Simulation summary

Q: What does scalar-relativistic r2SCAN give for an isolated neutral Lu–W atom pair (lowest-lying state found, classical elastic scattering, repulsive part of the interaction, W initially at rest, vs. Lu lab kinetic energy) (remark: not checked against measurements)?
A: The S_n(E = 195 eV) is 486 eV Å², the S_n(E = 586 eV) is 989 eV Å², the S_n(E = 1952 eV) is 2020 eV Å² and the S_n(E = 5855 eV) is 3630 eV Å².